With r2SCAN, we obtain for Cs3Ag2Cl in P4/mmm a frequency of the lowest Γ-point optical mode (negative values denote imaginary frequencies) of 28.69 cm^-1.

Calculations on Rb2CrBr4 in I4/mmm with r2SCAN yield a mass density of 3.791 g/cm3, a mean nearest-neighbour distance of 2.859 Å, an a-axis lattice constant of 5.332 Å, a cell parameter along the c axis of 16.72 Å and a mean first-shell distance ⟨R⟩ for the Br site of 2.643 Å.

Calculations on PdAg3 in P6_3/mmc with LDA (VWN) (remark: doubtful: it includes the strain energy of another functional's geometry) yield a ΔE relative to Pm-3m of 7.51 meV/atom.

Calculations on PtPdIn in C2/m (+5.4% [010]/[001] shear strain) with r2SCAN yield an average DOS within approximately ±0.2 eV of the Fermi level of 0.311 states/eV per atom, a strain energy per atom of 9.490 meV/atom and a τ of 3.416 GPa.

Calculations on TaIrGe in F-43m with PBEsol yield an elastic constant C44 of 101.2 GPa, a Hill-averaged Poisson ratio of 0.334, a longitudinal acoustic velocity (polycrystalline average) of 4.821 km s⁻¹, a S-wave velocity of the polycrystalline material of 2.410 km s⁻¹ and a θD from the mean sound velocity of 309.2 K.

Calculations on BaPtAl3 in I4mm with MACE-MPA-0 (machine-learned potential) yield a frequency of the lowest Γ-point optical mode (negative values denote imaginary frequencies) of 81.00 cm^-1.

Calculations on CaHgC4N4S4 in I-4 with r2SCAN (remark: doubtful: two programs disagree under PBEsol) yield a hole effective mass mh* harmonically averaged over directions of 3.326 m_0.

With r2SCAN, we obtain for Mg3Pt2In in P4/mmm (remark: without LO-TO splitting) a top zone-centre optical mode of 321 cm^-1.